r²SCAN run on RbLiZn3O4 (Cm) finished: rubidium electric field gradient (Vzz) = 1.20 ×10²¹ V/m², Rb quadrupolar asymmetry parameter ηQ = 0.35, abs(CQ) for Rb = 3.86 MHz, highest nuclear quadrupole resonance frequency of rubidium = 1.97 MHz, lithium electric field gradient (Vzz) = 0.29 ×10²¹ V/m², Li quadrupolar asymmetry parameter ηQ = 0.44
r²SCAN+U run on LiCoF4 (P21/c) finished: lithium electric field gradient (Vzz) = 0.028 ×10²¹ V/m², Li quadrupolar asymmetry parameter ηQ = 0.95, abs(CQ) for Li = 0.027 MHz, highest nuclear quadrupole resonance frequency of lithium = 0.015 MHz, cobalt electric field gradient (Vzz) = 14.9 ×10²¹ V/m², Co quadrupolar asymmetry parameter ηQ = 0.06
r²SCAN run on trigonal GdNa2F6 (P321) finished: gadolinium electric field gradient (Vzz) = -2.39 ×10²¹ V/m², Gd quadrupolar asymmetry parameter ηQ = 0.00, abs(CQ) for Gd = 73.3 MHz, highest nuclear quadrupole resonance frequency of gadolinium = 36.7 MHz
r²SCAN+rVV10 run on orthorhombic C6H7BrO3 (P2_12_12_1) finished: bromine electric field gradient (Vzz) = 73.3 ×10²¹ V/m², Br quadrupolar asymmetry parameter ηQ = 0.12, abs(CQ) for Br = 547 MHz, highest nuclear quadrupole resonance frequency of bromine = 274 MHz
r²SCAN+rVV10 run on orthorhombic SnAg2Te2Se (Cmc2_1) finished: selenium electric field gradient (Vzz) = -25.2 ×10²¹ V/m², Se quadrupolar asymmetry parameter ηQ = 0.69
r²SCAN+rVV10 run on NaInGe2Cl6 (C2/c) finished: sodium electric field gradient (Vzz) = -0.42 ×10²¹ V/m², Na quadrupolar asymmetry parameter ηQ = 0.49, abs(CQ) for Na = 1.05 MHz, highest nuclear quadrupole resonance frequency of sodium = 0.548 MHz, indium electric field gradient (Vzz) = 3.94 ×10²¹ V/m², In quadrupolar asymmetry parameter ηQ = 0.57
r²SCAN+rVV10 run on C4H8N3O3P (P21) finished: phosphorus electric field gradient (Vzz) = 3.93 ×10²¹ V/m², P quadrupolar asymmetry parameter ηQ = 0.11
r²SCAN run on rhombohedral RuRaF6 (R-3m) finished: radium electric field gradient (Vzz) = 9.08 ×10²¹ V/m², Ra quadrupolar asymmetry parameter ηQ = 0.01, ruthenium electric field gradient (Vzz) = -26.8 ×10²¹ V/m², Ru quadrupolar asymmetry parameter ηQ = 0.07, abs(CQ) for Ru = 298 MHz, highest nuclear quadrupole resonance frequency of ruthenium = 89.2 MHz